orthorhombic LaYO3 in Imma, -1% (100) biaxial strain
functional: PBEsol
atomic volume: 15.0 Å³ per atom

Ru2CoAl in P4/mmm
functional: PBEsol
calculated electronic band gap: 0.00 eV

orthorhombic V3Pb in Cmcm
functional: PBEsol
compression modulus: 133 GPa

B1 GaN, -0.75% (110) biaxial strain
functional: N12
calculated E_g^dir: 2.954 eV
experiment: unstrained GaN (hexagonal, P63mc): band gap = 3.5 eV (0 K)

tetragonal CO2 in P4_2/mnm, at 0.5 GPa
functional: sX-LDA
calculated electronic band gap: 7.92 eV

orthorhombic Ba3Ge4 in Cmmm, -1% (001) biaxial strain
functional: r2SCAN
longest Ba bond length in the first coordination shell: 3.929 angstrom

SO2 in Aea2
functional: GW (G0W0@r²SCAN)
calculated E_g^dir: 7.659 eV

monoclinic Ni2AgS4 in P2/m
functional: PBEsol+DMFT
largest long-lived d-shell local moment in the paramagnetic state: 0.090 μ_B
largest instantaneous d-shell magnetic moment: 1.118 μ_B
quasi-particle mass in units of the bare band mass: 1.117

BaBe2MgB2O6F2 in P-3
functional: DD-r²SCANH
calculated electronic band gap: 10.24 eV

tetragonal Mn3Co3Pt2Ni2 in P4mm
functional: PET-OMat-S (machine-learned potential)
ΔE_f: -0.07 eV per atom

AuAg2SnBi in P3m1
functional: MACE-MPA-0 (machine-learned potential)
atomic volume: 25.0 Å³ per atom

cubic Cs2SnF6 in Fm-3m
functional: r2SCAN
ΔE_f: -3.00 eV per atom